rev-vdW-DF2 gives 1T-PdSe₂ (+2% uniaxial strain along [0001], other dimensions held) a minimum optical phonon frequency ω_min at the Γ point (imaginary modes negative) of 122.9 cm-1.
DFT-HSE06 gives rhombohedral CuLaO₃ (+2.4% uniaxial strain along [11-20]) (remark: doubtful: it relaxed to a cell whose proportions differ from the given one's by over 8%) a calculated min. direct gap of 0.838 eV, a ΔE vs. the undeformed cell of -42.41 meV atom⁻¹ and an axial stress under uniaxial loading (tensile positive) of -0.748 GPa.
vdW-DF2 predicts that MgGeSbAsO₈ in Cm has a highest Γ-point phonon frequency of the simulation cell of 829.2 cm-1.
PET-OMAD-S (machine-learned potential) predicts that Al₃Ru₂Mg in P4/mmm has an average volume per atom of 14.6 Å³ per atom.
DFT-PBEsol gives Zr4RuCu in Cmmm (+1% biaxial strain in the (100) plane, other dimensions held) a N(E) within ~0.2 eV of EF of 0.652 states/eV per atom, a ΔE vs. the undeformed cell of 3.408 meV atom⁻¹ and an avg. in-plane stress (+ = tension) of 2.878 GPa.
r2SCAN+D3(BJ) gives VMoS4 in Pm a ΔHf of -1.06 eV/atom.
vdW-DF2 gives HfLuSbO₆ in P312 a ΔHf of -2.98 eV/atom.
PET-MAD-S 1.6+D3(BJ) (machine-learned potential) gives Cd2Hg3STe4 in Cm (-2.4% uniaxial strain along [010]) a minimum optical phonon frequency ω_min at the Γ point (imaginary modes negative) of 20.31 cm-1.
DFT-HSE06 gives SnIn₂Te₅ in P1 a calculated E_gap of 1.12 eV.
DFT-r2SCAN predicts that SnNbSc in P4/nmm has a ΔHf of -0.50 eV/atom.
DFT-HSE06 predicts that Cr4Ru in I4/m (-1% biaxial strain in the (001) plane) has a N(E) within ~0.2 eV of EF of 0.695 states/eV per atom, a ΔE vs. the undeformed cell of 4.410 meV atom⁻¹ and an avg. in-plane stress (+ = tension) of -6.351 GPa.
PET-MAD-S 1.6 (machine-learned potential) gives Ag₃Ga in Pm3̄m a ΔHf of 0.03 eV/atom.